Simulation summary

At the r²SCAN+rVV10 level, an isolated slab with 6 metal-atom layers built from bulk P21/c HfO₂ in the (100) orientation (surface excess of 2 O per 27 Å² on each side, as peroxo species) (remark: not checked against measurements) shows a surface energy (mean of both faces, relative to the crystal and free O2 at 0 K) of 2.44 J/m2, an energy relative to the bulk monoclinic (P21/c) phase and free O2 at 0 K of 690.1 meV per cation, an energy change from the bare film (per O added as a peroxide, taking up O2, negative if favorable) of 0.201 eV, a magnitude of the difference between its faces' vacuum levels of 0.01 eV and a change in ionisation energy from the bare film (from the bulk band edge, mean of both faces) of 1.41 eV.

At the PBEsol on r²SCAN+rVV10 geometries level, a free-standing (100) film of 6 cation layers cut from polar orthorhombic (Pca21) ZrO2 (polar axis c, with 1 NH3 taken up on each face per 26 Å² cell) (remark: not checked against measurements) shows a surface energy (mean of both faces, relative to the crystal and free NH3 at 0 K) of 0.73 J/m2, an energy relative to the bulk monoclinic (P21/c) phase and free NH3 at 0 K of 247.4 meV per cation, an energy of the crystal that it was cut from relative to the bulk monoclinic (P21/c) phase of 52.3 meV per cation and an energy change from the bare film (per NH3 taken up, negative if favorable) of -1.170 eV.

At the PBEsol on r²SCAN+rVV10 geometries level, an isolated slab with 5 metal-atom layers built from bulk P21/c Hf₀.₅Zr₀.₅O₂ in the (111) orientation (Hf/Zr alternating plane by plane, after adsorption of 1 HF per side per 49 Å² cell) (remark: not checked against measurements) shows a surface energy (mean of both faces, relative to the crystal and free HF at 0 K) of 0.65 J/m2, an energy relative to the bulk monoclinic (P21/c) phase and free HF at 0 K of 198.5 meV per cation and an energy change from the bare film (per HF taken up, negative if favorable) of -2.111 eV.